compound	space group	system	functional	remark	result
orthorhombic Mg3S2Se	Immm	As dopant on a S site (As_S), 1 in every 18 substituted	r2SCAN+D3(BJ)-ATM	-	total spin magnetic moment of the cell 1 μ_B; largest atomic spin magnetic moment 0.384 μ_B
MgAl2O4 spinel	Fd-3m	Er substituting for Mg, 1 in 8	DFT-PBEsol	doubtful	total spin magnetic moment of the cell 2.142 μ_B; largest atomic spin magnetic moment 2.172 μ_B
In2TeS	-	P substituting for S in a sheet, 1 in 9	DFT-PBEsol	-	total spin magnetic moment of the cell 0.982 μ_B; largest atomic spin magnetic moment 0.223 μ_B
CdZnIn4O8	C2/m	neutral In vacancy (6-fold site), 28-atom cell	PBEsol+D3(BJ)	-	total spin magnetic moment of the cell 2.999 μ_B; largest atomic spin magnetic moment 0.429 μ_B
monoclinic NbV2TiO8	Pm	S dopant on an O site (S_O) (site 4 of 8), 1 in every 16 substituted	hybrid DFT (HSE06)	-	total spin magnetic moment of the cell 4 μ_B; largest atomic spin magnetic moment 1.299 μ_B
trigonal magnesium orthosilicate	P-3m1	Ag dopant on a Si site (Ag_Si), 1 in every 4 substituted	DFT (r2SCAN)	-	total spin magnetic moment of the cell 0.999 μ_B; largest atomic spin magnetic moment 0.629 μ_B
LiNbO3-type zinc metagermanate	-	As dopant on a Ge site (As_Ge), 1 in every 8 substituted	r2SCAN+D3(BJ)	-	total spin magnetic moment of the cell 0.926 μ_B; largest atomic spin magnetic moment 0.196 μ_B
wolframite-type scandium tantalate	-	Br dopant on an O site (Br_O) (next to 2 Sc and 1 Ta), 1 in every 16 substituted	DFT-PBEsol	-	total spin magnetic moment of the cell 1 μ_B
rhombohedral titanium sesquisulfide	R-3	Co dopant on a Ti site (Co_Ti) (site 2 of 3), 1 in every 12 substituted	BLYP	doubtful	total spin magnetic moment of the cell 1.822 μ_B
Cd2SnO4	Pbam	Ag substituting for Cd, 1 in 8	DFT (LDA)	doubtful: the moment doesn't fit the electron count, so bands are partly filled on this k-mesh	total spin magnetic moment of the cell 0.581 μ_B; largest atomic spin magnetic moment 0.214 μ_B
monoclinic MnCa2SbO6	P21/m	Zn dopant on a Mn site (Zn_Mn), 1 in every 4 substituted	DFT-PBEsol	not the ground state	total spin magnetic moment of the cell 11 μ_B; largest atomic spin magnetic moment 3.187 μ_B
orthorhombic TaGa2SbO8	Cmmm	Sn dopant on a Ga site (Sn_Ga), 1 in every 8 substituted	DFT (r2SCAN)	doubtful: the moment doesn't fit the electron count, so bands are partly filled on this k-mesh	total spin magnetic moment of the cell 0.556 μ_B; largest atomic spin magnetic moment 0.057 μ_B
hexagonal GaInS3	P61	Cd dopant on an In site (Cd_In), 1 in every 6 substituted	DFT-PBEsol	-	total spin magnetic moment of the cell 1 μ_B; largest atomic spin magnetic moment 0.199 μ_B
Sr3Mn2O7	I4/mmm	neutral O vacancy (site 2 of 3), 48-atom cell	BEEF-vdW	not the ground state	total spin magnetic moment of the cell 26 μ_B; largest atomic spin magnetic moment 3.192 μ_B
triclinic Na2H4NiSe2O10	P-1	Cl dopant on an O site (Cl_O) (site 4 of 5), 1 in every 20 substituted	DFT (r2SCAN)	-	total spin magnetic moment of the cell 5 μ_B; largest atomic spin magnetic moment 1.723 μ_B
tetragonal germanium(IV) sulfide	P42/nmc	Sc dopant on a Ge site (Sc_Ge), 1 in every 8 substituted	HISS	doubtful	total spin magnetic moment of the cell 1 μ_B
tetragonal STO	-	W dopant on a Sr site (W_Sr), 1 in every 8 substituted	EV93	-	total spin magnetic moment of the cell 4 μ_B
triclinic K2GeSe3	P-1	Cl dopant on a Se site (Cl_Se) (site 1 of 3), 1 in every 18 substituted	r2SCAN+rVV10	-	total spin magnetic moment of the cell 1 μ_B; largest atomic spin magnetic moment 0.206 μ_B
monoclinic Zn2Cd2Se3Te	Pm	P dopant on a Se site (P_Se) (site 5 of 6), 1 in every 12 substituted	DFT (r2SCAN)	doubtful: the moment doesn't fit the electron count, so bands are partly filled on this k-mesh	total spin magnetic moment of the cell 0.556 μ_B; largest atomic spin magnetic moment 0.155 μ_B
3R-molybdenum disulphide	-	Si dopant on a Mo site (Si_Mo), 1 in every 12 substituted	vdW-DF2	-	total spin magnetic moment of the cell 1.917 μ_B; largest atomic spin magnetic moment 0.243 μ_B
monoclinic PdSe2O5	C2/c	Ag dopant on a Pd site (Ag_Pd), 1 in every 4 substituted	r2SCAN+rVV10	-	total spin magnetic moment of the cell 1 μ_B; largest atomic spin magnetic moment 0.453 μ_B
orthorhombic Al4GaP2As3	Imm2	neutral Al vacancy (V_Al) (site 2 of 4), 30-atom supercell	BEEF-vdW	doubtful: the moment doesn't fit the electron count, so bands are partly filled on this k-mesh	total spin magnetic moment of the cell 1.265 μ_B; largest atomic spin magnetic moment 0.175 μ_B
orthorhombic zinc silicon nitride	Pna21	Pt dopant on a Zn site (Pt_Zn), 1 in every 8 substituted	DFT-PBEsol	-	total spin magnetic moment of the cell 2 μ_B; largest atomic spin magnetic moment 0.839 μ_B
tetragonal MnCsAs	P4/nmm	neutral Cs vacancy (V_Cs), 24-atom supercell	DFT (LDA)	-	total spin magnetic moment of the cell 0.000 μ_B; largest atomic spin magnetic moment 3.112 μ_B